First-principles data

Crystal & Symmetry & System & Theory & Remark & ΔE$_{sub}$ [eV] \\
\hline
Sc4Ir7Ge6 & Im-3m & Ti substituting for Sc, 1 in 8 & rev-vdW-DF2 & doubtful: it includes the strain energy of another functional's geometry & 1.23 \\